Calculated properties

When Cd$_{2}$SnFe$_{3}$ in P4/mmm, no. 123 (at the lattice parameters of Fe$_{3}$GaCd$_{2}$) is calculated with TASK, the density of electronic states g(E) within roughly 0.2 eV on either side of the Fermi level is 0.458 states/eV per atom, the spin polarization near the Fermi level is -46.98 % and the maximum local spin moment is 3.058 μ_B.

When Mn$_{2}$VSi in P4/mmm, no. 123 is calculated with TM, the density of electronic states g(E) within roughly 0.2 eV on either side of the Fermi level is 0.603 states/eV per atom, the mean magnitude of the group velocity on the Fermi surface is 2.636 10⁵ m/s, the spin polarization near the Fermi level is -85.89 % and the maximum local spin moment is 0.672 μ_B.

When In3GaSe4 in P3m1 (-2.4% uniaxial strain along [11-20], other dimensions held) is calculated with LDA, the calculated lowest direct band-gap energy E$_{dir}$ is 0.388 eV.

When W3Co3Al2 in R32 is calculated with N12, the volume per atom is 13.3 Å³ per atom.

We ran HSE on Mo3Ir2Cu3 in R32 and found that its E$_{f}$ is 0.19 eV per atom.

When SnZrS$_{2}$Se$_{2}$ in P3m1, no. 156 ((0001)-plane biaxial strain: -2.4%) is calculated with r2SCAN+D3(BJ), the volume per atom is 23.5 Å³ per atom.

We ran HSE on Zr$_{2}$HfGaN$_{4}$ in P2/m, no. 10 (at the lattice parameters of ScHfZr$_{2}$N$_{4}$) and found that its calculated band gap is 0.00 eV.

When ULi$_{3}$O$_{4}$ in P2/c, no. 13 is calculated with r²SCAN (remark: doubtful), the average electron effective mass is 6.34 mₑ.

When TiScO$_{3}$ in Pmn2$_{1}$, no. 31 is calculated with MACE-MPA-0+D3(BJ) (machine-learned potential) (remark: without LO-TO splitting), the top zone-centre optical mode is 641 cm-1.

We ran optPBE-vdW on ZnCdMg$_{2}$O$_{4}$ in P3m1, no. 156 ((0001)-plane biaxial strain: +1.2%) and found that its average electron effective mass is 0.26 mₑ.

When TiCo in Pm-3m is calculated with GGA-PBEsol (remark: not the ground state; without LO-TO splitting), the top zone-centre optical mode is 235 cm-1.

When ZnSr$_{2}$GeN in P2$_{1}$/m, no. 11 is calculated with PET-OMat-S (machine-learned potential) (remark: without LO-TO splitting), the top zone-centre optical mode is 546 cm-1.